{"formula": "diamond cubic Si", "sg": "Fd-3m", "case": "B on Si's site next to interstitial Si, charge 0, spin 1/2, about Cs symmetry, nucleus: Si with 1 B at 1.98 Å and 3 Si at 2.36 to 2.53 Å, part of the defect, 1.98 Å from the atom with the most spin", "xc": "PBEsol on HSE06 geometries", "remark": "this charge is never the stable one", "N↑ − N↓ in the atom's Voronoi cell [electrons]": 0.040}
{"formula": "3C-silicon carbide", "sg": "F-43m, no. 216", "case": "carbon divacancy (V_C–V_C), 3C polytype, charge +1, spin 1/2, about Cs symmetry, nucleus: Si with 2 C at 2.02 Å and 3 Si at 2.38 to 2.63 Å, 2.63 Å from the atom with the most spin", "xc": "DD-PBE0 on HSE06 geometries", "N↑ − N↓ in the atom's Voronoi cell [electrons]": 0.104}